Calculations on orthorhombic NiGd3Sb3 in Imm2, orthorhombic with HSE06 yield a calculated band-gap energy of 0.00 eV. Calculations on cubic CaIn2O4 (calcium indium oxide) in Fd-3m, cubic with r2SCANh (remark: without LO-TO splitting) yield a top zone-centre optical mode of 609 cm⁻¹. Calculations on NaCuPt2O6 in Cmmm with r2SCAN+U yield a G-modulus of 56 GPa and a modulus of elasticity in tension of 150 GPa. Calculations on monoclinic ZrSeS2 in P2_1/m, monoclinic with r2SCAN+rVV10 yield a net magnetization of 0.00 μ_B/atom. With HSE06, we obtain for monoclinic Fe2Ca2N3 in C2/m, monoclinic a calculated band-gap energy of 1.40 eV. Calculations on GeSi15C16 in P-42m with HSE06 yield a calculated band-gap energy of 2.25 eV. Calculations on the (10-11) surface of hexagonal Sn3Ti3Sc2 in P6_3/mcm, hexagonal with r²SCAN (remark: perhaps lowered by a distortion) yield an E_surf of 0.99 J/m2. With r²SCAN, we obtain for hexagonal MoCoN2 in P6_3/mmc, hexagonal a calculated band-gap energy of 0.05 eV.